Simulation summary

compound, system, functional, result
gas-phase protolysis Co(tmeda)Cl2 + HI → Co(tmeda)ClI + HCl, tmeda: tetramethylethylenediamine, ωB97X-D3(BJ), Co–Cl interatomic distance for the bond that reacts in the first reactant 2.21 Å; Mayer bond order of the reacting Co-Cl bond in the first reactant 0.85; Hirshfeld partial charge on the Co atom of the first reactant 0.26 e; length of the reacting H–I bond in the second reactant 1.61 Å; Mayer bond order of the second reactant's reacting hydrogen–iodine bond 0.99
gas-phase abstraction Co(tmeda)Cl2 + CH3 → Co(tmeda)Cl + CH3Cl, tmeda: tetramethylethylenediamine, ωB97X-D3(BJ), Co–Cl interatomic distance for the bond that reacts in the first reactant 2.21 Å; Mayer bond order of the reacting Co-Cl bond in the first reactant 0.85; Hirshfeld partial charge on the Co atom of the first reactant 0.26 e
gaseous CoCl2(py), name: dichloro(pyridine)cobalt, ωB97X-D3(BJ), centre-to-ligand Co–Cl distance 2.166 Å; interatomic distance d(Co-N) 2.062 Å; Cl–Co–Cl angle 148 °; smallest Cl–Co–N valence angle 105 °; largest ∠Cl–Co–N 106 °
gaseous CoClBr2, name: dibromochlorocobalt, ωB97X-D3(BJ), interatomic distance d(Co-Cl) 2.084 Å; centre-to-ligand Co–Br distance 2.222 Å; Br–Co–Br angle 119 °; ∠Br–Co–Cl 121 °
gaseous CoCl2(OMe2), -, PBE0-D3(BJ), distance from the central Co to the ligand Cl atom 2.151 Å; distance from the central Co to the ligand O atom 2.037 Å; intrinsic atomic orbital charge on the central Co 1.22 e; Bader partial charge on the Co centre 1.22 e